DFT-PBEsol run on Ir/Cu(100) (single adatom, 1.5% biaxial compression) (remark: not checked against measurements) finished: ΔE_hop, easy direction = 1.139 eV, activation energy for adatom exchange with a surface atom = 0.866 eV
DFT-PBEsol run on single Co adatom on Ta(110) with Sn in a quarter of its top layer (remark: not checked against measurements; functionals disagree on its spin; the added element's arrangement is assumed) finished: ΔE_hop, easy direction = 1.329 eV, activation energy for adatom exchange with a surface atom = 0.603 eV
RPBE run on a single Ir adatom on Rh(111) (remark: the same calculation in r2SCAN+rVV10 missed its lab check on barriers; functionals disagree on its spin) finished: ΔE_hop, easy direction = 0.204 eV
r2SCAN+rVV10 run on single Mo adatom on Ru(0001) covered by one pseudomorphic Al layer (remark: not checked against measurements; functionals disagree on its spin; the added element's arrangement is assumed) finished: ΔE_hop, easy direction = 0.214 eV
r2SCAN+rVV10 run on individual Co ad-atom on Co(0001) whose topmost layer has one in four atoms replaced by Si (remark: not checked against measurements; the added element's arrangement is assumed) finished: ΔE_hop, easy direction = 0.134 eV
RPBE run on a single Mo adatom on Mo(110) with Ru in a quarter of its top layer (remark: not checked against measurements; the added element's arrangement is assumed) finished: ΔE_hop, easy direction = 0.841 eV
DFT-PBEsol run on one Ru atom adsorbed on the Ir(111) slab with an applied equibiaxial tensile strain of 3% (remark: not checked against measurements; functionals disagree on its spin) finished: ΔE_hop, easy direction = 0.661 eV
RPBE run on Al/W(110) (single adatom) (remark: the same calculation in r2SCAN+rVV10 missed its lab check on barriers) finished: ΔE_hop, easy direction = 0.525 eV
RPBE run on single Ti adatom on clean TiN(100) (remark: the same calculation in r2SCAN+rVV10 missed its lab check on barriers; the program warned about an electronic state) finished: ΔE_hop, easy direction = 0.289 eV